Computed values

formula  case  functional  titanium–nitrogen bond length [Å]  titanium–carbon bond distance to the adsorbate [Å]
TiN(100) (clean surface)  surface Ti atom (bonded to 5 N, and to C of the adsorbate; level with the adsorbate-free surface's top heavy atom) beside intact adsorbed CO, adsorbed at an areal density of 0.86/nm²  r²SCAN+rVV10  2.14  2.14